First-principles data

iridium palladium nickel silicide (IrPd2NiSi4) (Pm) / GGA-PBEsol / formation enthalpy -0.63 eV atom⁻¹
BaLaTe2F (P4/nmm) / HSE / formation enthalpy -2.49 eV atom⁻¹
hafnium zirconium titanium oxide (Hf2ZrTiO8) (I-42m) / SevenNet-0 (machine-learned potential) / formation enthalpy -3.38 eV atom⁻¹
Hf2S5TaTe (P3m1) / LDA (remark: doubtful: it includes the strain energy of another functional's geometry) / formation enthalpy -1.33 eV atom⁻¹
SbB4P5 (R3m) / r²SCAN / formation enthalpy -0.24 eV atom⁻¹
Mo-Pt-Ni compound MoPt4Ni3 (I4/mmm) / GGA-PBEsol / formation enthalpy -0.18 eV atom⁻¹
zirconium ruthenium iron germanide (ZrRuFeGe) (F-43m) / GGA-PBEsol / formation enthalpy -0.49 eV atom⁻¹
ZrNI (zirconium nitride iodide) (P4/nmm) / rev-vdW-DF2 / formation enthalpy -1.62 eV atom⁻¹